We ran SevenNet-l3i5 (machine-learned potential) on Pb2SnSTe2 (P-3m1) and found that its ΔHf is -0.41 eV/atom.

We ran HSE06 on the (001) surface of Bi2SO6 (C2/c) (3.9 Å film) and found that its calculated smallest valence-to-conduction band gap at the same k-point is 5.167 eV.

When a neutral Ti-on-Ge antisite in TiGeO4 (Cmmm) (24-atom cell, from the pure elements) is calculated with r²SCAN, the E_f is -4.30 eV.

We ran HSE12s on the (001) surface of V2MoGe6 (C222) (19.7 Å film) and found that its calculated bandgap is 0.00 eV.

When neutral Au on the Ni site in NiAuCu2Zn4 (R-3m) (32-atom cell, from the pure elements) is calculated with SevenNet-0 (machine-learned potential), the E_f is 0.21 eV.

We ran PBEsol on TiCu5 (F-43m) (remark: doubtful: the average over energy may be far from the value at the Fermi level itself, and can even change the other way) and found that its DOS within ~0.4 eV of EF is 0.598 states/eV per atom.

We ran PBEsol on Fe5Co6Al (Immm) and found that its a is 3.968 angstrom, its b lattice parameter is 5.612 angstrom, its c-axis lattice parameter is 11.91 angstrom, its crystal density is 8.265 g/cm^3, its mean nearest-neighbour (NN) spacing is 2.417 angstrom and its shortest nearest-neighbor distance is 2.413 angstrom.

When MgZrPdCu(110) surface (F-43m) (11.3 Å film) is calculated with optB88-vdW, the work function is 3.92 eV.

When Zr4NbC2N3 (R3m) is calculated with r²SCAN, the ΔHf is -1.45 eV/atom.

We ran r²SCAN on NbWB(100) surface (Cmcm) (9.7 Å film) and found that its DOS within ~0.2 eV of EF is 0.608 states/eV per atom.

When a substitutional P impurity at the Sb site in Cs2LiSb (Cmcm) (1 in 8) is calculated with HSE06, the calculated maximum gap around the Fermi energy is 1.481 eV and the calculated highest occupied to lowest unoccupied eigenvalue gap is 1.481 eV.

We ran PBEsol on CaZnAl(100) surface (Imm2) (9.0 Å film) and found that its E_surf is 1.12 J/m^2.

We ran BEEF-vdW on a substitutional S impurity at the Br site in Ba3InSe4Br (Fmmm) (1 in 4) (remark: doubtful: it includes the strain energy of another functional's geometry) and found that its substitution energy is 2.22 eV.

When Zr3TaSe8 (C2/m) is calculated with r²SCAN+D3(BJ), the mean atomic volume is 24.5 Å3/atom.

We ran PBEsol on Te substituting for Ni in NiO (R-3m) (1 in 14) and found that its a is 3.003 angstrom, its c-axis lattice parameter is 7.043 angstrom, its mean distance between the dopant and its 6 nearest neighbours is 2.404 angstrom and its volumetric strain based on volume per atom is 4.872 %.

We ran N12 on Co2Pt (I41/amd) and found that its DOS within ~0.4 eV of EF is 1.226 states/eV per atom, its spin polarization P close to the Fermi level is -53.90 % and its maximum local spin moment is 1.687 Bohr magnetons.